Calculated properties

GGA-PBE gives L12 LaPb3 (Pm-3m) a density of electronic states g(E) within roughly 0.2 eV on either side of the Fermi level of 0.713 states/eV per atom.
GGA-PBEsol predicts that the (110) surface of BeCo (Pm-3m) (7.3 Å film) has a density of electronic states g(E) within roughly 0.2 eV on either side of the Fermi level of 1.038 states/eV per atom, a near-E<sub>F</sub> spin polarization of -59.52 % and a highest spin magnetic moment among all atomic sites of 1.041 Bohr magnetons.
revPBE predicts that the (11-20) facet of MnCdTe<sub>2</sub> (P-3m1) (6.2 Å film) has a total magnetic moment per atom of 1.19 μB per atom.
GGA-PBEsol gives the (11-20) facet of silver (R-3m) (4.3 Å film) a density of electronic states g(E) within roughly 0.2 eV on either side of the Fermi level of 0.255 states/eV per atom.
DFT-LDA gives a neutral O vacancy (next to 2 Zr) in Ba2ZrTiO6 (P4mm) (40-atom cell) a mean outward relaxation of the nearest neighbours around the defect of 0.017 Å and a maximum atomic displacement in the host lattice of 0.097 Å.
GGA-PBEsol predicts that the (11-20) surface of KSbO3 (R-3) (5.4 Å film) has a mean nearest-neighbour distance of 2.058 Å, a z<sub>max</sub> − z<sub>min</sub> of the slab's atomic positions of 5.294 Å and a shortest interatomic contact of 1.856 Å.
WC predicts that Al<sub>3</sub>TiO<sub>6</sub> (R3) (remark: doubtful: it includes the strain energy of another functional's geometry) has a ΔE<sub>f</sub> of -2.96 eV per atom.
GGA-PBEsol gives the (0001) surface of InGaO3 (R-3) (4.7 Å film) an electron affinity (EA) of 3.96 eV.
GGA-PBE gives the (11-20) facet of CdGePAs (R3m) (4.1 Å film) (remark: doubtful: it includes the strain energy of another functional's geometry) a γ<sub>surf</sub> of 0.16 J/m2.
HSE06@PBE predicts that ordered CdS<sub>0.5</sub>Se<sub>0.5</sub> (P3m1) has a computed E<sub>gap</sub> of 1.50 eV.
r2SCAN+SOC predicts that In<sub>4</sub>CuAg (I422) has a density of electronic states g(E) within roughly 0.4 eV on either side of the Fermi level of 0.356 states/eV per atom.
GGA-PBEsol gives Nb<sub>2</sub>CP MAX phase a density of electronic states g(E) within roughly 0.2 eV on either side of the Fermi level of 0.321 states/eV per atom.